According to transition-state theory on optB88-vdW//r²SCAN+rVV10 (no better than guessing on published processes), the initial uptake of RuO4 after the inhibitor HCOOH (100 Pa; a full layer wherever it stays) on clean TiN(100) slab versus an a-Si<sub>3</sub>N<sub>4</sub> slab with mixed termination (4.3 NH<sub>2</sub> + 4.3 NH per nm²) (precursor at 10 Pa) (remark: r2SCAN+rVV10 missed its lab check on sticking probabilities; first steps on ideal surfaces, not a film's selectivity; one patch of a glass that a learned potential made; the slab has a lower form; this approach missed its lab check on selectivity; uptake on Si3N4 may be too low) has a log₁₀ of the uptake selectivity ratio, TiN(100) over Si<sub>3</sub>N<sub>4</sub>, at 150 °C of 4.7, a log₁₀ of the uptake selectivity ratio, TiN(100) over Si<sub>3</sub>N<sub>4</sub>, at 250 °C of 3.7 and a log₁₀ of the uptake selectivity ratio, TiN(100) over Si<sub>3</sub>N<sub>4</sub>, at 350 °C of 3.1.